Computed values

MoSe2(0001) (P6_3/mmc) covered by ZnTe(110) (F-43m) / r2SCAN+rVV10 / W_sep 0.212 J m-2 / closest atomic contact across the interface 3.56 angstrom / interface dipole -0.0712 eV
TiO2(100) (P4_2/mnm) covered by GaS(0001) (P6_3/mmc) / r2SCAN+rVV10 / W_sep 0.243 J m-2 / closest atomic contact across the interface 3.14 angstrom / interface dipole -0.0527 eV
Fm-3m Th(100) on Im-3m W(100) / r2SCAN+rVV10 / W_sep 4.31 J m-2 / closest atomic contact across the interface 2.85 angstrom / contact potential Vc -0.786 eV
ScS(100) (Fm-3m) covered by Ni2Si(001) (Pnma) / r2SCAN+rVV10 / W_sep 2.18 J m-2 / closest atomic contact across the interface 2.17 angstrom / contact potential Vc 1.99 eV
P63/mmc Cd(0001) on Ia-3 Y2O3(110) / r2SCAN+rVV10 (remark: this method failed a lab check: work of separation) / W_sep 0.747 J m-2
MoTe2(0001) (P6_3/mmc) covered by OsP2(010) (Pnnm) / r2SCAN+rVV10 / W_sep 0.616 J m-2 / closest atomic contact across the interface 2.94 angstrom / interface dipole 0.865 eV
Mo5Si3(101) (I4/mcm) covered by Ta4AlC3(0001) (P6_3/mmc) / r2SCAN+rVV10 / W_sep 4.60 J m-2 / closest atomic contact across the interface 2.49 angstrom / contact potential Vc 0.384 eV
Ti5Se4(110) (I4/m) covered by Pt(100) (Fm-3m) / r2SCAN+rVV10 / W_sep 2.64 J m-2 / closest atomic contact across the interface 2.48 angstrom / contact potential Vc 2.19 eV
Si(100) (Fd-3m) covered by RbF(100) (Fm-3m) / r2SCAN+rVV10 / W_sep 0.415 J m-2 / closest atomic contact across the interface 2.27 angstrom / interface dipole -4.10 eV
BiO2(100) (C2/c) covered by ZrSe3(001) (P2_1/m) / r2SCAN+rVV10 / W_sep 0.253 J m-2 / closest atomic contact across the interface 3.35 angstrom / interface dipole -0.0222 eV
PrB6(111) (Pm-3m) covered by Li(110) (Im-3m) / r2SCAN+rVV10 / W_sep 1.46 J m-2 / closest atomic contact across the interface 2.23 angstrom / contact potential Vc -0.879 eV
Ta3N5(001) (Cmcm) covered by AgLaOS(001) (P4/nmm) / r2SCAN+rVV10 / W_sep 1.67 J m-2 / closest atomic contact across the interface 2.18 angstrom / interface dipole -0.802 eV